DFT results

| Compound | System | Functional | Remark | Closest approach of the molecule's Hf to any surface O atom [Å] | Closest approach of the molecule's O to any surface Al atom [Å] | Closest approach of the molecule's O to any surface H atom [Å] | Maximum Hf-O bond elongation upon adsorption [%] | Bader charge of the adsorbate [e] |
|---|---|---|---|---|---|---|---|---|
| amorphous Al2O3 with 7.2 OH per nm² | (cyclopentadienyl)trimethoxohafnium adsorbed, 1.11 nm² cell | r2SCAN+rVV10 | one patch of a glass that a learned potential made; the slab has a lower form | 2.10 | 1.89 | 1.66 | 11 | -0.06 |